DFT results

[r²SCAN+rVV10] melt-quenched amorphous 65.3Al2O3–34.7TiO2 (mol%) (remark: a learned potential made the glass): dens. = 3.378 g/cc, Young's modulus E = 152.450 GPa, mean coordination of the cations = 4.890, mean bond length = 1.847 Å, formation energy per atom = -3.240 eV atom⁻¹
[r²SCAN+rVV10] melt-quenched amorphous As32Sn7Te61 (remark: a learned potential made the glass): dens. = 5.575 g/cc, Young's modulus E = 20.743 GPa, mean coordination number = 2.597, mean bond length = 2.741 Å, formation energy per atom = 0.076 eV atom⁻¹
[HSE06] amorphous Ta2O5, interstitial O, mean over sites (remark: this method failed its lab check; a learned potential made the glass): defect U_eff, charge state 0 = 0.59 eV, defect U_eff, charge state -1 = -0.83 eV
[r²SCAN+rVV10] melt-quenched amorphous Ge23Se46S31 (remark: a learned potential made the glass; this method failed its lab check; its conductivities tend to be low): AF thermal conductivity at 600 K = 0.140 W/m-K